Pd2CrTe4 (space group C2/m), spins parallel | PBEsol | lattice parameter a 12.90 angstrom | unit-cell edge length b 4.032 angstrom | lattice parameter c 6.980 angstrom | volumetric mass density 8.265 g/cm³ | average nearest-neighbor distance 2.677 angstrom
Heusler MnNi2Sb | PBEsol | lattice parameter a 5.970 angstrom | volumetric mass density 9.178 g/cm³ | average nearest-neighbor distance 2.585 angstrom; vs experiment: a = 6.004 Å (L21, 298 K)
rhombohedral P, under uniaxial strain of -1% in the [1-100] direction | r2SCAN+D3(BJ) | lattice parameter a 3.417 angstrom | lattice parameter c 9.060 angstrom | volumetric mass density 3.346 g/cm³ | average nearest-neighbor distance 2.271 angstrom | smallest first-neighbour distance of phosphorus 2.271 angstrom | maximum distance from P to its first-shell neighbors 2.290 angstrom; vs experiment: unstrained P (cubic P4, I-43m): density = 1820 kg/m³ (298 K)
Y2ScAlN4 (yttrium scandium aluminum nitride) (space group C2/m, no. 12), under uniaxial strain of +1% in the [010] direction | PBEsol | lattice parameter a 10.67 angstrom | unit-cell edge length b 3.269 angstrom | lattice parameter c 5.637 angstrom | volumetric mass density 5.240 g/cm³ | average nearest-neighbor distance 2.251 angstrom | smallest first-neighbour distance of yttrium 2.347 angstrom